NaMg3InTe5 in P3m1; DD-r²SCANH with spin-orbit coupling; computed band gap: 1.71 eV
CdCsBrCl2 in P4/mmm; r²SCAN+rVV10; computed band gap: 2.03 eV
Mn4MgSe5 in P6_3/mmc; HSE06; computed band gap: 2.19 eV
InTeCl in P2_1/c; r²SCAN+rVV10; computed band gap: 2.10 eV
Be11C4N2 in C2/m; HSE06; computed band gap: 2.53 eV
half-Heusler LuPtSb in F-43m; PBE; computed band gap: 0.00 eV
YNa3Br6 in P2_1/c; r²SCAN; computed band gap: 4.82 eV
MnLiNaS2 in P3m1; r²SCAN; computed band gap: 2.41 eV
MnOHCl in P6_3mc; r²SCAN+rVV10; computed band gap: 3.23 eV
MgTi2SnO6 in R-3; HSE06; computed band gap: 3.07 eV
LaLi2KAs2 in P-3m1; HSE06; computed band gap: 1.46 eV
TiFeAgS4 in Imma; r²SCAN; computed band gap: 0.10 eV
CsTlAu2Br6 in I-4m2; HSEsol; computed band gap: 0.97 eV
GaInAg2S4 in I-4; HSE06; computed band gap: 1.85 eV
wolframite TaInO4 in P2/c; GW (G0W0@r²SCAN); computed band gap: 5.71 eV
TlLuZr3S8 in R-3m; HSE06; computed band gap: 1.53 eV